{"compound": "MgCd3O4", "space_group": "Cmmm", "system": "Imma order", "method": "GGA-PBEsol", "energy relative to the Cmmm ordering [meV atom⁻¹]": 0.000}
{"compound": "CsRbF4", "space_group": "I41/amd, no. 141", "method": "MS-B86bl", "remark": "doubtful: it includes the strain energy of another functional's geometry", "energy relative to the Cmmm ordering [meV atom⁻¹]": -13.30}